Crystal & Symmetry & System & Theory & Remark & Result & observed \\
\hline
ordered Na0.5Li0.5Te3 & P3m1 & - & r2SCAN+rVV10 & - & E_form -0.44 eV atom⁻¹ & - \\
Rb3Bi2As5 & P41 & - & r2SCAN+rVV10 & - & E_form -0.38 eV atom⁻¹ & - \\
Cs4Hf2OF12 & P1 & - & r2SCAN+rVV10 & - & density ρ 5.31 g cm⁻³; ΔE vs. competing phases 143 meV per atom; cohesion energy 5.00 eV atom⁻¹ & - \\
BePtS2 & P-4m2 & - & r²SCAN & - & cell volume per atom 16.6 A^3/atom & - \\
Ag3IO6 & C2/m & - & r²SCAN & - & compression modulus 80 GPa & - \\
TlTmTe2 & R-3m & - & r2SCAN+rVV10 & - & density ρ 7.81 g cm⁻³; ΔE vs. competing phases -51 meV per atom & density 7.58 g/cm³ (α-NaFeO2 type, X-ray density) \\
RhTaO4 & I41md & - & r²SCAN & - & shear elastic modulus 94 GPa; tensile modulus 250 GPa & - \\
Sc2InS4 & Fd-3m & - & r2SCAN, at 300 K with vibrations & - & r2SCAN volume at 300 K including vibrational effects 22.96 A^3/atom & - \\
Cu3RuO6 & R-3 & - & r²SCAN & only rough, in a semimetal & intermediate-to-maximum principal plasma frequency ratio 0.54 & - \\
ordered Hf2BeGe0.5Si0.5Te & Pmm2 & - & r2SCAN+rVV10, harmonic & - & ω_min at cell-doubling q-points (r2SCAN, negative if imaginary) 12 1/cm; r2SCAN maximum zone-center phonon frequency without the nonanalytic correction 621 1/cm; lowest Γ-point optical phonon frequency (r2SCAN, negative if imaginary) 41 1/cm; avg. phonon freq. (DFT, r2SCAN) 235 1/cm; zero-point vibrational energy (ZPVE) from the r2SCAN meta-GGA 43.7 meV per atom; upper-to-lower edge frequency ratio of the lowest phonon band gap (r2SCAN, 1 if no gap) 1.29 & - \\
CsAgTe & C2/m & - & r2SCAN+rVV10 & - & cell volume per atom 37.7 A^3/atom & - \\
FeRuTe2Se2 & Pm & - & r2SCAN+rVV10 & - & shear elastic modulus 84 GPa; tensile modulus 204 GPa & - \\
PdPtSe3 & P2/c & - & r2SCAN+rVV10 & - & density ρ 7.62 g cm⁻³; ΔE vs. competing phases 171 meV per atom; cohesion energy 3.98 eV atom⁻¹; DOS at E_F 0.24 per eV per atom & - \\
AlB2-type scandium diboride (11-22) & - & - & r²SCAN & - & surface energy γ 2.72 J/m2 & - \\
stannite Cu2ZnSiTe4 & - & - & r²SCAN & - & cell volume per atom 26.6 A^3/atom & - \\
scandium orthoniobate & I-4m2 & gap: HSE06, wavelength: 193, thickness: 500 & r2SCAN with independent particles and HSE06's gap, where absorption reaches 1 per μm & by direct transitions alone, 0.25 eV above the indirect gap & threshold energy hν for an absorption coefficient of 1 per micron 3.80 eV & - \\